Simulation summary

[optB88-vdW] cadmium antimonide (CdSb) in No. 61: heat of formation = -0.04 eV per atom; vs experiment: formation enthalpy -14.4 kJ/mol, or -0.0746 eV/atom (298 K)
[r²SCAN+rVV10] ordered In0.2Ga0.8Sb in No. 160: In root mean square displacement (1D RMSD) at 0 K = 0.044 angstrom, Ga root mean square displacement (1D RMSD) at 0 K = 0.046 angstrom, Sb root mean square displacement (1D RMSD) at 0 K = 0.040 angstrom
[r²SCAN with spin–orbit coupling] Sc5CrRu6 in No. 71: orbital magnetic moment of chromium with spins along the b axis = 0.003 μ_B, orbital moment per Cr atom (M ∥ a) = 0.000 μ_B
[DFT-r2SCAN] güggenite (Cu2MgO3), Cu 2p core level, reference: copper, in space group 225 (remark: Divalent Cu's line probably comes out about 2 eV too low, so even the shift's sign may be wrong): binding energy relative to the valence band maximum = 931.20 eV, core-level ΔEb = -1.50 eV, final-state part of the XPS binding energy shift = -0.90 eV